Simulation summary

| Crystal | Space group | System | Functional | Remark | Result |
|---|---|---|---|---|---|
| wurtzite GaN | P6₃mc | vacancy-assisted diffusion of substitutional tin on gallium sites, path: the lowest for long-range travel within one plane, charge -2 | DFT-PBEsol | not checked against measurements | migration barrier 2.30 eV |
| TiAl | P4/mmm | B trapped at a vacancy of Al | PBEsol on rescaled r²SCAN geometries | not checked against measurements; run without spin, though r2SCAN would give the crystal moments | log10 of the vacancies per host atom needed to trap half of the B (100 °C) -20.2; log10 of the vacancies per host atom needed to trap half of the B (400 °C) -12.1; log10 of the vacancies per host atom needed to trap half of the B (800 °C) -8.4 |
| amorphous 5:1:3 indium-gallium-zinc oxide | - | O atom (neighbours Ga at 1.90 Å (which has 5 O), Zn at 2.16 Å (4 O), In at 2.16 Å (5 O), Zn at 2.17 Å (5 O); 2.49 Å from the defect) at an O vacancy (charge +2; the missing O was bonded to 3 In and 1 Ga; nearest metals In at 2.3 Å, In at 2.3 Å, Ga at 2.5 Å, In at 2.6 Å and In at 3.4 Å), 1 eV broadening, energies calibrated against the measured ZnO peak | LAK with a full core hole on r²SCAN geometries | not checked against measurements; a learned potential made the glass | peak cross-section of the O K-edge absorption (1st of 3 peaks) 1.25 Mb; peak cross-section of the O K-edge absorption (2nd of 3 peaks) 0.58 Mb; peak cross-section of the O K-edge absorption (3rd of 3 peaks) 0.51 Mb |
| gaseous butylphosphonic acid (BuPO3H2) | - | C atom (bonded to 3 H and C), free gas-phase molecule | PBEsol ΔSCF on r²SCAN+rVV10 geometries | - | core-level C 1s binding energy (from the vacuum level, calibrated to one measured line) 290.65 eV; core-level C 1s binding-energy shift (relative to C bonded to 4 H in gaseous CH4) -0.19 eV |
| amorphous HfO2 with 6.7 OH per nm² | - | reaction O-H* + MoCl5 → O-MoCl4* + HCl at a full inhibitor layer of 3-hexyne (bound by hexyne + H* → C6H11*; 2.5 per nm²), 1.19 nm² cell, gas at 10 Pa | transition-state theory on optB88-vdW//r²SCAN+rVV10 | not checked against measurements; an unconfirmed saddle; one patch of a glass that a learned potential made; the adsorbed precursor is ionized, so this holds only at about one per cell; with estimated vibrations | Arrhenius activation energy of the reaction from the adsorbed state (400 °C) 0.84 eV; log10 of the rate constant of the reaction from the adsorbed state in s⁻¹ (400 °C) 5.6 |
| low-density amorphous structure of InGaZnO₄ at 5.53 grams per cubic centimetre | - | In atom (with a share of the trapped electrons; neighbours O at 2.09, 2.12, 2.14 and 2.23 Å; nearest metal In at 2.77 Å; 5.63 Å from the defect) at interstitial H (charge -1; as a hydroxyl; nearest metals Zn at 2.4 Å, Zn at 2.4 Å, Ga at 2.5 Å, In at 2.9 Å and Ga at 2.9 Å) | r²SCAN ΔSCF | not checked against measurements; a learned potential made the glass; metals trap two of the electrons, and in HSE06 such forms are almost never as stable as charge +1; includes a lasting rearrangement of the glass; without the cell's charged background, about 0.2 eV higher per unit of positive charge | core-level In 3d binding-energy shift (relative to its element's mean in the defect-free film) -0.23 eV |
| the aqueous cleavage of the Si-Si bond of SiH2(OH)-SiH2BH3⁻ (a cluster model of boron-doped silicon) by F⁻ | - | 3 further explicit waters, etchant at 1 mol/L, associative path | B3LYP-D4/C-PCM | this method missed its lab check; continuum solvation is poor at so high a charge | Gibbs energy rise at 25 °C (between the two points that set ωB97M-V's barrier) 146.8 kJ/mol |
| AlF₃/Mo(321) | - | - | rev-vdW-DF2 | this method missed its lab check | adsorption energy (negative if bound) -2.65 eV; formation energy (against Al(s), HF(g) and H2(g)) -6.37 eV |
| diamond cubic Si | - | Osᵢ center, charge +1, spin 1/2, about D2d symmetry, nucleus: Si with 4 Si at 2.35 to 2.36 Å, 4.53 Å from the atom with the most spin, mean of 4 alike | DFT-HSE06 | sensitive to the k-mesh; the isotropic part lacks core polarization | principal ²⁹Si hyperfine value (smallest in size) -20.7 MHz; principal ²⁹Si hyperfine value (middle in size) -21.4 MHz; principal ²⁹Si hyperfine value (largest in size) -27.6 MHz |
| breaking of the silicon-silicon bond in Si(OH)₃-SiH₃ (a molecular model of silicon) by liquid water | - | 1 further explicit water, in pure water, associative path | DLPNO-CCSD(T)/CBS//B3LYP-D4 plus ωB97M-V/SMD solvation | this method missed its lab check | Gibbs energy barrier at 25 °C (largest rise from the reactants or any minimum reached first) 128.6 kJ/mol; log10 of the Eyring rate per bond in s⁻¹ (25 °C, in pure water) -9.7 |
| the second transition state in the aqueous cleavage of the Ge-O bond of Ge(OH)2F-OSiH3 (a cluster model of SiGe's oxide) by water | - | 3 further explicit waters, in pure water, associative path; at this point: H transfer | ωB97M-V/SMD//B3LYP-D4 | - | Ge-O Wiberg bond order (bond to the leaving group) 0.70; intrinsic atomic orbital charge on the central Ge 1.78 e; intrinsic atomic orbital charge on the leaving O -0.99 e |
| NbSi2 | P6222 | randomly placed interstitial O atoms, 3.2 per 100 lattice sites | DFT-PBEsol | - | shortest distance from O to the nearest O 2.39 Å; shortest distance from O to the nearest Nb 2.04 Å; shortest distance from O to the nearest Si 1.65 Å; shortest distance from Nb to the nearest Nb 3.08 Å; shortest distance from Nb to the nearest Si 2.34 Å; shortest distance from Si to the nearest Si 2.33 Å |
| CH₂CHCCH₂* → CH₂CCHCH* + H* on Rh(111) | - | - | rev-vdW-DF2 | not checked against measurements | reaction energy (each species adsorbed separately) -0.09 eV |
| beta-N₄Si₃ | - | Au_{Si} center, charge 0, spin 1/2, about C1 symmetry, nucleus: N with 3 Si at 1.78 to 1.81 Å, 3.15 Å from the atom with the most spin | DFT-HSE06 | the ground state is unsure | net p spin on the atom (in its PAW sphere) 0.015 electrons |
| the gas-phase ion-pair formation e⁻ + SiH2(NiPr2) → SiH2⁻ + NiPr2⁺ (rearranged) + e⁻ | - | - | ωB97M-V//ωB97X-D3(BJ) | not checked against measurements | thermochemical threshold energy at 0 K 6.92 eV |
| amorphous In-Ga-Zn oxide (In:Ga:Zn = 2:1:1) | - | O atom (bonded to 1 In, 1 Ga and 2 Zn; 3.27 Å from the defect) at an O vacancy (charge 0; the missing O was bonded to 1 In, 1 Ga and 1 Zn; nearest metals Ga at 1.5 Å, In at 1.9 Å, Zn at 2.5 Å, Ga at 3.4 Å and Zn at 3.5 Å) | LAK on r²SCAN geometries | such values missed their lab check; a learned potential made the glass | quadrupole coupling C_Q of ¹⁷O 3.50 MHz |